DFT results

According to hybrid DFT (HSE06), a neutral Co vacancy in Ti3WCo2 in P4/mmm (24-atom cell, from the pure elements) (remark: doubtful: it includes the strain energy of another functional's geometry) has an energy of formation of 1.3 eV.